First-principles data

| formula | symmetry | measured | method | remark | formation enthalpy [eV atom⁻¹] |
|---|---|---|---|---|---|
| h-BN | P6₃/mmc | formation enthalpy = -254.4 kJ/mol (hexagonal, 298 K) | MACE-MPA-0 (machine-learned potential) | doubtful: it includes the strain energy of another functional's geometry | -1.33 |